DFT results

1. isolated Fe adatom on Pd(111) at an A step (square microfacet): transition-state theory on r²SCAN+rVV10 with PBEsol's prefactor (remark: this method missed its lab check on barriers; the adatom is metastable, as it's lower once it enters or rearranges the surface; the slab's magnetism may be an artefact; the prefactor is assumed, and may be tenfold off; only a scale, as the barrier is under 3 kT) step-edge exchange rate per path for adatom descent at 100 °C 2.6e+11 s⁻¹, step-edge exchange rate per path for adatom descent at 250 °C 5.4e+11 s⁻¹, step-edge exchange rate per path for adatom descent at 400 °C 8e+11 s⁻¹
2. isolated Al adatom at an Zn-alloyed B-type step edge on Al(111) (Zn in alternate edge sites): transition-state theory on r²SCAN+rVV10 (remark: this method missed its lab check on barriers; the adatom is metastable, as it's lower once it enters or rearranges the surface; the added element's arrangement is assumed; the prefactor is assumed, and may be tenfold off; only a scale, as the barrier is under 3 kT) step-edge exchange rate per path for adatom descent at 25 °C 3.5e+12 s⁻¹, step-edge exchange rate per path for adatom descent at 100 °C 3.5e+12 s⁻¹, step-edge exchange rate per path for adatom descent at 250 °C 3.5e+12 s⁻¹, step-edge exchange rate per path for adatom descent at 400 °C 3.5e+12 s⁻¹
3. lone Mg adatom on stepped Pt(111) at the B step (triangular microfacet): transition-state theory on r²SCAN+rVV10 with PBEsol's prefactor (remark: this method missed its lab check on barriers; the slab's magnetism may be an artefact; the prefactor is assumed, and may be tenfold off) step-edge exchange rate per path for adatom descent at 25 °C 0.55 s⁻¹, step-edge exchange rate per path for adatom descent at 100 °C 200 s⁻¹, step-edge exchange rate per path for adatom descent at 250 °C 170000 s⁻¹, step-edge exchange rate per path for adatom descent at 400 °C 7.1e+06 s⁻¹
4. lone Al adatom on stepped Ru(0001) at the B step (triangular microfacet): transition-state theory on RPBE with PBEsol's prefactor (remark: the same calculation in r2SCAN+rVV10 missed its lab check on barriers; the prefactor is assumed, and may be tenfold off) step-edge exchange rate per path for adatom descent at 25 °C 260 s⁻¹, step-edge exchange rate per path for adatom descent at 100 °C 28000 s⁻¹, step-edge exchange rate per path for adatom descent at 250 °C 6.1e+06 s⁻¹, step-edge exchange rate per path for adatom descent at 400 °C 1.2e+08 s⁻¹